Simulation summary

Rh(CH2CHCH2)3 on Rh(111) with 5.1 preadsorbed O atoms per nm² (simulation cell of 1.57 nm² in the surface plane) was studied in optB88-vdW//rev-vdW-DF2 (remark: the same calculation in rev-vdW-DF2 missed its lab check on clean surfaces; an adsorbed state may be short-lived; it may split as it lands; it binds differently on the clean surface), where its weakening of adsorption relative to the clean surface (positive if weaker) equals 0.38 eV.
Within RPBE//rev-vdW-DF2, MoCl5 on Mo(321) with 16.2 preadsorbed B atoms per nm² (simulation cell of 1.11 nm² in the surface plane) (remark: the same calculation in rev-vdW-DF2 missed its lab check on clean surfaces; it may split as it lands; an adsorbed state may be short-lived; the search may have missed a lower arrangement of the layer; the clean surface was searched harder than the layer) is found to have a weakening of adsorption relative to the clean surface (positive if weaker) of 2.75 eV.
Within optB88-vdW//rev-vdW-DF2, HCHO adsorbed on the (0001) surface of ruthenium precovered with 1.3 cod per nm² (1.59 nm² cell, cod: 1,5-cyclooctadiene) (remark: the same calculation in rev-vdW-DF2 missed its lab check on clean surfaces; the clean surface's cell may differ in width) is found to have a weakening of adsorption relative to the clean surface (positive if weaker) of -0.07 eV.